At the DFT-PBEsol level, the (010) surface of MnP-type WP (Pnma) (9.7 Å film) shows a surface energy of 2.31 J/m2.